{"compound": "WMoS4", "space_group": "R3m", "system": "-1.5% uniaxial strain along [1-100]", "method": "PBE+D3(BJ)", "mean ε_trans [%]": 0.324}